With r2SCAN, we obtain for MgNiAl<sub>4</sub> (Cmcm) a quadrupole coupling size (Ni) of 5.94 MHz and a highest NQR line (Ni) of 2.97 MHz.

Calculations on Ca<sub>6</sub>PtAg (Amm2) with r2SCAN yield a volume of 32.5 Å³ per atom.

With r²SCAN+rVV10, we obtain for Y<sub>3</sub>Te<sub>2</sub>Se (I4/mmm) an electrons per atom (filled shells, Y 4d) of 2.3, an electrons per atom (filled shells, Te 5s) of 1.6, a band centre from the Fermi level (filled shells, Te 5s) of -12.91 eV, an electrons per atom (filled shells, Te 5p) of 4.5, a band centre from the Fermi level (filled shells, Te 5p) of -4.57 eV and an electrons per atom (filled shells, Se 4p) of 4.6.

With r2SCAN, we obtain for LaY<sub>2</sub>Mg<sub>3</sub>Rh<sub>2</sub>Pt (Amm2) a mean Bader charge (La) of 1.23 e, a mean Bader charge (Y) of 1.59 e, a mean Bader charge (Mg) of 1.40 e, a mean Bader charge (Rh) of -2.59 e and a mean Bader charge (Pt) of -3.44 e.